First-principles data

We ran LDA on Cd3HgS2Te2 (space group P3m1) (+1% uniaxial strain along [0001]) and found that its average volume per atom is 29.0 Å³/atom.